With LAK ΔSCF on r2SCAN geometries, we obtain for the mean line of the regular O atoms 3 to 5.5 Å from the metal in the amorphous Al2O3 in a stack of amorphous Al2O3 between Pt(111) electrodes (remark: one small model of the interface; the oxide's binding energies are probably too high) an O 1s CEBE (zero at E_F, scale calibrated to one measured line) of 530.63 eV.
Calculations on interstitial chlorine near the interface between amorphous Al₂O₃ and the underlying amorphous InGaZnO₄ (0.9 Å into the amorphous InGaZnO4 from interface 1, bonded to 1 Ga + 1 Zn at charge +1, bonded to 1 Ga + 1 Zn at charge -1, Fermi level at the VBM of amorphous InGaZnO4, against Cl2 molecules) with HISS (remark: one site in one model; includes a wider rearrangement of the stack; the defect moves or rebonds away from this site; not converged with the cell's size; not checked against measurements) yield an E_f (q = -1) of 1.78 eV.
Calculations on the reaction SiH2Cl2* → SiHCl2* + H* on Si-terminated C54-TiSi2(111) precovered with 15.4 F per nm² (1.36 nm² cell) with optB88-vdW//rev-vdW-DF2 (remark: the same calculation in rev-vdW-DF2 missed its lab check on clean surfaces' barriers; the layer has a lower arrangement that the search missed; the surface itself rearranges; counts from the reactant's rearranged layer; may include a further rebuilding of the surface) yield an apparent activation energy relative to the gas-phase reactant of 1.00 eV.
Calculations on one He atom in amorphous-phase GeO₂ (at one cell's bottleneck, in a ring of 8 Ge and 8 O atoms, centred 1.98 Å from the nearest atom of the undisturbed glass, closest contact He to O 2.28 Å, at the transition state) with r2SCAN+rVV10 (remark: a learned potential made the glass) yield a harmonic wavenumber ν̃ of the highest-frequency guest mode in a rigid glass matrix of 460 cm-1 and a 2nd highest harmonic vibrational wavenumber of the guest in the rigid glass of 380 cm-1.
With rev-vdW-DF2, we obtain for the transfer of one hydrogen atom from AlH(CH₃)₂* to the surface, leaving Al(CH₃)₂*, on Al/Ni-terminated NiAl(110) with Ni preadsorbed at an areal density of 22.4 nm⁻² (surface cell area 0.94 nm²) (remark: this method missed its lab check on clean surfaces' barriers; an adsorbed state may be short-lived) an activation energy of the reverse reaction from the separately adsorbed products of 0.36 eV.
Calculations on an O atom (bonded to 3 In and 1 Zn at 1.98 to 2.25 Å) in a-InZnO (In:Zn = 5:1) (defect-free quenched configuration #7) with DFT-r2SCAN (remark: such values missed their lab check; a learned potential made the glass) yield a ¹⁷O quadrupole coupling C_Q (eQV_zz/h) of 1.81 MHz and a η (EFG) of 0.35.
With PBEsol on HSE06 geometries, we obtain for an Y-for-Al substitution adjacent to a Hf-for-Al substitution in wurtzite AlN (charge 0, spin 1/2, about C1 symmetry, nucleus: Al with 4 N at 1.85 to 1.92 Å, 3.07 Å from the atom with the most spin) (remark: the isotropic part lacks core polarization) a ²⁷Al isotropic hyperfine coupling constant of 17.5 MHz and an axial part b of the aluminum-27 hyperfine interaction (A∥ = A_iso + 2b) of 5.33 MHz.
With r2SCAN+rVV10//rev-vdW-DF2, we obtain for Ru(C2H5)Cp(CO)2 adsorbed on Ru(10-15) precovered with 8.9 O per nm² (1.69 nm² cell) (remark: the same calculation in rev-vdW-DF2 missed its lab check on clean surfaces; the layer rearranges into a higher form than its reference, and a lower one may exist; the layer has a lower arrangement that the search missed; the search may have missed a lower arrangement of the layer) an E_ads (negative if bound) of -2.13 eV.
Calculations on interstitial hydrogen in amorphous InGaZnO₄ quenched at 270 K/ps (mean value over samples) with DFT-r2SCAN (remark: a learned potential made the glass; the activation energy is too high, to judge by measurements) yield a long-range E_m from the lowest-energy site in the +1 charge state of 1.33 eV.
With DFT-HSE06, we obtain for an Y-for-Hf substitution adjacent to an Al-for-Hf substitution in o-HfO₂ (Pca2₁, No. 29) (charge -1, spin 1/2, about C1 symmetry, nucleus: Hf with 7 O at 2.06 to 2.22 Å, 3.58 Å from the atom with the most spin) (remark: this charge is never the stable one; the electron may be partly the host's own) a local spin population from Voronoi analysis of -0.002 electrons and an atomic d spin population ρ_d (PAW sphere) of -0.001 electrons.
Calculations on an O atom (bonded to 3 In and 1 Zn; 3.86 Å from the defect) at interstitial H (charge -1; as H on metal; nearest metals Zn at 1.9 Å, In at 1.9 Å, Zn at 1.9 Å, Zn at 3.2 Å and Zn at 3.2 Å) in a-InZnO (In:Zn = 1:2) with DFT-r2SCAN (remark: such values missed their lab check; a learned potential made the glass; usually not the lowest form at this charge; includes a lasting rearrangement of the glass) yield a ¹⁷O quadrupole coupling C_Q (eQV_zz/h) of 1.34 MHz and a η (EFG) of 0.44.
Calculations on a Tc-for-In substitution in bixbyite In₂O₃ (charge +1, spin 3/2, on the In site with 6 O at a mean 2.18 Å, about S6 symmetry, nucleus: O with 4 In at 2.12 to 2.23 Å, 4.08 Å from the atom with the most spin, mean of 6 alike) with DFT-HSE06 yield a principal component of A(¹⁷O) with the smallest absolute value of -1.24 MHz, an intermediate-magnitude principal value of the ¹⁷O hyperfine tensor of -1.82 MHz, a principal component of A(¹⁷O) with the largest absolute value of -2.48 MHz and a core-polarisation term of the isotropic ¹⁷O HFCC of 0.39 MHz.
With ωB97M-V//r2SCAN+rVV10, we obtain for a neutral Y atom on Ga's site in clean GaN (112̄0) (1.14 nm² surface cell) (remark: r2SCAN+rVV10 missed its lab check) a ΔE_seg, 5th atomic layer → surface layer (< 0 if favourable) of -1.77 eV, an E_seg from atomic layer 5 to atomic layer 2 (negative if favourable) of -0.27 eV, a segregation energy, E(atomic layer 3) − E(atomic layer 5) of -0.15 eV and a 5th-to-4th-layer segregation energy (negative if favourable) of 0.04 eV.
Calculations on the reaction Si-CH3 + H2S → Si-SH + CH4 of one molecule with one Si-CH3 bond in porous organosilicate glass (SiCOH) with a CH3:Si ratio of 2:3 (Si₂₇C₁₈O₄₅H₅₄ model) (at one 1.84 Å bond picked as typical, with the attacked Si bonded to O at 1.62, O at 1.62, O at 1.64 and C at 1.84 Å, and the leaving C to H at 1.09, H at 1.09, H at 1.10 and Si at 1.84 Å at angles of 111°, 111° and 111° to the bond) with rev-vdW-DF2 on r2SCAN+rVV10 geometries (remark: not checked against measurements; the glass is a bond-switching model) yield an E(pre-reaction complex) − E(empty glass) − E(free molecule) of -0.34 eV.
Calculations on the aqueous cleavage of the Zr-O bond of Zr(OH)F2-OZr(OH)3 (a cluster model of ZrO2) by F⁻ (3 further explicit waters, etchant at 1 mol/L, an alternative to the lowest path found, a path on which the metal first binds the new group) with ωB97M-V/C-PCM//B3LYP-D4 (remark: this method missed its lab check; the metal has fewer neighbors than in many solids, so may react far more easily than its film; the metal may hold too few waters; ωB97M-V's barriers on metals are below measured ones; forms with a further bridge, which can be much lower, were left out) yield a ΔG‡ at 25 °C (maximum rise in G from the reactants or any prior minimum) of 79.7 kJ mol⁻¹.
With ωB97X-D3(BJ), we obtain for the protonolysis reaction ZrCl₄ + CH₃CH(CH₃)OH → Zr(CH₃CH(CH₃)O)Cl₃ + HCl in the gas phase a Δ_rS(298 K, 1 bar) of -8.5 J/(mol K) and a zero-point energy correction to the reaction enthalpy of -11.4 kJ mol⁻¹.
With r2SCAN+rVV10//rev-vdW-DF2, we obtain for the reaction Si3H8* → SiH3SiHSiH3* + H* on Mo/Si-terminated tetragonal MoSi2(110) (remark: the same calculation in rev-vdW-DF2 missed its lab check; it probably has a faster way to split) an apparent activation energy relative to the gas-phase reactant of -3.19 eV.
Calculations on Hf(NMe2)4 adsorbed on Ge(111), with one H on each top Ge atom (intact molecule, surface coverage 0.80 nm^-2) with RPBE-D3//r2SCAN+rVV10 (remark: not checked against measurements) yield an adsorption energy E_ads (negative = exothermic) of -0.60 eV.
Calculations on a C atom (in a molecule with no bond to the surface; bonded to 2 H, C and Ga; one of 3 alike) of intact adsorbed GaEt3 on clean Rh(111) surface (adsorbate coverage of 1.01 per nm²) with r2SCAN ΔSCF on r2SCAN+rVV10 geometries (remark: not checked against measurements; at best metastable, as a reacted form is lower; a charge-transfer final state, so the main line may lie higher) yield a core-level C 1s binding-energy shift (relative to C bonded to 2 H, C and Ga in gaseous GaEt3, after adding the adsorbate-free surface's work function) of -0.76 eV and a final-state (screening) part of the C 1s shift (relative to C bonded to 2 H, C and Ga in gaseous GaEt3, after adding the adsorbate-free surface's work function) of -2.55 eV.
Calculations on an F atom (bonded to C; F-C 1.35 Å) of intact adsorbed hexafluorobutadiene on F-terminated amorphous Al₂O₃ (7.2 F nm⁻²) (adsorbate coverage of 0.90 per nm²) with HSE06 ΔSCF on r2SCAN+rVV10 geometries (remark: its lab check passed, but had no case like this; one small patch, and a learned potential made the glass; the surface is metastable, as it has a lower form) yield a F 1s binding energy (referenced to the vacuum level of the adsorbate-free surface, calibrated to one measured line) of 693.93 eV.
With r2SCAN+rVV10, we obtain for a gain peak (mostly the antisymmetric deformation of CH3 bonded to N) in the infrared difference spectrum (after less before, reacting groups only, field normal to the surface, 20 cm-1 line width) of the step SiMe3(NMe2) → SiMe3* + NMe2* on clean Ag(111) surface (cell area 1.2 nm²) (remark: such values missed their lab check in r2SCAN+rVV10; the product may have lower forms) an ω_harm of 1481 cm-1.
Calculations on an O atom (bonded to 2 Ga and 1 Zn; 3.55 Å from the defect) at interstitial H (charge -1; as a hydroxyl; nearest metals Zn at 2.3 Å, Ga at 2.4 Å, Ga at 2.5 Å, Ga at 2.7 Å and Ga at 2.8 Å) in amorphous Ga-Zn oxide (Ga:Zn = 2:1) with LAK on r2SCAN geometries (remark: such values missed their lab check; a learned potential made the glass; metals trap two of the electrons; includes a lasting rearrangement of the glass) yield a ¹⁷O quadrupole coupling C_Q (eQV_zz/h) of 3.53 MHz.
With r2SCAN ΔSCF, we obtain for a Ga atom (neighbours O at 1.87, 1.88, 1.89 and 2.05 Å; H at 1.74 Å; nearest metal In at 3.02 Å; 1.74 Å from the defect) at an O vacancy holding two H (charge 0; as two H on metals; the missing O was bonded to 1 In and 2 Ga; nearest metals Ga at 2.0 Å, In at 2.0 Å, Ga at 2.4 Å, Ga at 3.0 Å and Ga at 3.2 Å) in a-InGaO (In:Ga = 1:5) (remark: not checked against measurements; a learned potential made the glass) an E_B(Ga 2p) − ⟨E_B(Ga 2p, defect-free film)⟩ of -0.18 eV.
With HSE06 (partly with r2SCAN force constants) + T-matrix and Boltzmann transport, we obtain for a Pb-for-Zn substitution in wurtzite ZnO (P6₃mc, No. 186) (N_defect = 1E+20 cm-3, zero defect charge) (remark: the same calculation in r2SCAN missed its lab check; the longest shear waves are probably too slow) an average defect scattering rate of 0.5 THz phonons from mass contrast alone of 0.055 ns⁻¹ and an average defect scattering rate of 1 THz phonons from mass contrast alone of 1.1 ns⁻¹.